Formula  Symmetry  Functional  Rigidity modulus [GPa]  Young's modulus [GPa]  Poisson's coefficient ν  D_calc [g/cc]  Bulk modulus [GPa]  Universal anisotropy index A^U
IrLaCa3  C2/m  r2SCAN  14.1  36.2  0.28  4.31  27.3  0.45